Crystal & Space group & System & Method & Remark & Result \\
\hline
HF attack on a GeH2(SiH3)-SiH3 cluster representing SiGe with Ge–Si bond rupture in aqueous medium & - & direct reaction in 1 M etchant without forming an adduct, 2 extra explicit solvent waters & PBE0-D3(BJ)/SMD//B3LYP-D4 & this method missed its lab check; ωB97M-V's barriers for Ge and SiGe are far above those from measured etch rates & Gibbs energy of activation at 25 °C taken as the largest increase from the reactants or any preceding minimum 187.4 kJ/mol; log10 of the Eyring rate constant per bond (s⁻¹) at 25 °C and 1 M etchant -20.0 \\
amorphous indium gallium oxide with an atomic In:Ga ratio of 1:2 & - & Ga atom (bonded to 5 O; 2.41 Å from the defect) at an O vacancy holding two H (charge 0; as two H on metals; the missing O was bonded to 2 Ga; nearest metals Ga at 1.7 Å, Ga at 1.9 Å, Ga at 2.6 Å, In at 3.4 Å and In at 3.5 Å) & HSE06 on r2SCAN geometries & such values missed their lab check; a learned potential made the glass; includes a lasting rearrangement of the glass & ⁷¹Ga C_Q 18.3 MHz \\
Mo(110), with half a layer of O in threefold hollows (2×1) & - & one impact of a neutral 25 eV Kr atom, incident along the normal, aimed at a point 0.1 Å from the highest Mo atom, on a line that passes 1.77 Å from O 1.1 Å above the top and 1.78 Å from O 1.1 Å above the top, slab at 0 K, depths below the host's highest atom, negative above it & r2SCAN molecular dynamics & one trajectory, not a mean & instantaneous depth of the bombarding particle 63.2 fs into the trajectory -1.62 Å; instantaneous depth of the bombarding particle 87.2 fs into the trajectory -1.96 Å; instantaneous depth of the bombarding particle 111.2 fs into the trajectory -2.39 Å; instantaneous depth of the bombarding particle 135.2 fs into the trajectory -2.86 Å; instantaneous depth of the bombarding particle 183.2 fs into the trajectory -3.90 Å; instantaneous depth of the bombarding particle 207.2 fs into the trajectory -4.43 Å \\
CCOH on η2-CuAl(001) with mixed Al/Cu termination (cell axes ordered b < c < a) & - & - & rev-vdW-DF2 & - & closest C(ads)–Al(surf) contact 1.94 Å; closest C(ads)–Cu(surf) contact 1.99 Å; closest O(ads)–Al(surf) contact 1.92 Å; C–C bond length in the adsorbate 1.36 Å; internal C-O bond length of the adsorbate 1.53 Å; internal O-H bond length of the adsorbate 0.99 Å \\
near-interface O vacancy in HfO2/GaN(0001) & - & interface 1, GaN (0001) (Ga face)/amorphous HfO2, d = 3.7 Å into the HfO2, site bonded to 3 Hf atoms & TASK & one site in one model; shallow levels aren't counted; includes a wider rearrangement of the stack; a lower structure may be missing & charge state with the lowest formation energy at every Fermi level in the GaN gap 2 e \\
α-cristobalite SiO2(101) with 4.9 single silanols per nm² & - & band of the bend of OH bonded to Hf and Si (one mode per cell) at the reacting site before the step O-HfBr3* + H2O → O-HfBr2(OH)* + HBr (earlier: HfBr4 binds at O-H and loses Br as HBr), 1.6 nm² cell & r2SCAN+rVV10 & not checked against measurements & absolute IR intensity A per cell (E-field perpendicular to the surface) 130 km/mol \\
hafnon (HfSiO4) & - & hafnium-site cobalt, charge -2, spin 3/2, about Cs symmetry, nucleus: Co with 6 O at 2.05 to 2.33 Å, part of the defect and with the most spin & PBEsol on HSE06 geometries & - & net spin within the atom's Voronoi cell 2.676 electrons \\
MgO & Fm-3m & N on O's site next to a vacancy of Mg, charge +1, spin 1, about Cs symmetry, nucleus: O with 6 Mg at 2.07 to 2.15 Å, 3.95 Å from the atom with the most spin, mean of 2 alike & DFT-HSE06 & - & ¹⁷O isotropic hyperfine coupling constant -0.58 MHz; uniaxial hyperfine constant b of the oxygen-17 nucleus (A∥ = a + 2b) -0.41 MHz; oxygen-17 quadrupole coupling constant (QCC) 0.54 MHz; nuclear quadrupole coupling asymmetry η 0.86; net spin within the atom's Voronoi cell 0.003 electrons; local p-channel spin population (PAW-sphere projection) 0.002 electrons \\
pristine Ti(0001) & - & ordered monolayer of the thiol C18H38S (R-SH → RS* + ½ H2, R = octadecyl), molecules packed at 4.49 per nm², 1 to a cell & BEEF-vdW on rev-vdW-DF2 geometries & not checked against measurements; r2SCAN+rVV10's magnetism here may be an artefact & work function of the unfunctionalized surface 4.53 eV \\
elementary step WO2Cl2* → WOCl2* + O* on the Si termination of tetragonal WSi2(112) at 18.5 nm⁻² W precoverage & - & 1.24 nm² surface supercell & harmonic transition-state theory on rev-vdW-DF2 & this method missed its lab check on clean surfaces' barriers; the barrier may be too high, as the path starts above the reactants' lowest state; the surface itself rearranges; the layer is metastable; only an estimate, as no saddle converged; may be too fast, as any rise to the separated fragments isn't counted; further bonds break past the saddle & log10 of the reactive uptake coefficient per gas-surface collision at T = 300 °C 0.0 \\
interstitial C near the interface of SiO2 on 4H-SiC(1-100) & - & 1.0 Å into the amorphous SiO2 from interface 2, bonded to 1 C + 1 O at charge +2, bonded to 1 C + 1 O + 1 Si at charge -2 & DFT-HSE06 & one site in one model; this method missed its lab check & isotropic C-13 hyperfine coupling of the atom with the most spin at charge state +1 452.1 MHz \\
polar Pca2₁ phase of ZrO2 with 3.12 cat.% Sc and 3.12 cat.% V & - & zero stress, single Zr30ScVO64 SQS, homogeneous polarization switching via the tetragonal phase & HSE06 on r2SCAN+rVV10 geometries & not checked against measurements; probably an upper bound & switching barrier Eb 23.8 meV per formula unit \\